rhombohedral Na$_{2}$CaMnF$_{6}$ (space group R3, #146)
functional: r2SCAN+U
Curie temperature: 0.66 K
mean field temperature: 0.86 K
Curie Weiss temperature: 0.86 K
magnon bandwidth: 0.13 meV
spin wave stiffness: 0.45 meV Å²
exchange stiffness: 0.01 pJ/m

triclinic CsAg$_{5}$Cl$_{8}$ (space group P$\bar{1}$, #2)
functional: HSE06
computed band gap: 0.3 eV